Q: What does r2SCAN give for a two-dimensional structure of Mo2NbSe4Te2 (remark: doubtful: the cell's symmetry or starting geometry may have kept it from a lower structure)?
A: The lattice parameter along the a axis is 3.358 Å, the b-axis lattice constant is 17.96 Å and the height difference Δz between the highest and lowest atoms is 3.850 Å.

Q: What does r2SCAN give for bromine substituting for sulfur (Br_S) in orthorhombic GaIrS (space group Pmn21, orthorhombic) (site fraction 1/8)?
A: The lattice parameter along the a axis is 2.964 Å, the b-axis lattice constant is 5.469 Å, the cell length c is 6.174 Å, the mean dopant–neighbour distance over the 4 closest atoms is 2.589 Å and the per-atom volume change ΔV/V0 is 2.378 %.

Task: estimate the r2SCAN result for cubic Po (space group Pm-3m, cubic).
Answer: lattice parameter along the a axis 3.337 Å, theoretical density 9.341 g/cc, ⟨dNN⟩ 3.337 Å and average distance from Po to its 6 nearest neighbors 3.337 Å
In the lab, it shows a = 3.35 Å (simple cubic, room-temperature form) and a density of 9320 kg/m³ (α-Po, 298 K).

Q: What does PBEsol give for sulfur substituting for oxygen (S_O) (4-fold site) in perovskite GdNiO3 (space group Pnma, orthorhombic) (site fraction 1/24)?
A: The lattice parameter along the a axis is 5.465 Å, the b-axis lattice constant is 7.517 Å, the cell length c is 5.250 Å, the mean dopant–neighbour distance over the 2 closest atoms is 2.100 Å and the per-atom volume change ΔV/V0 is 2.591 %.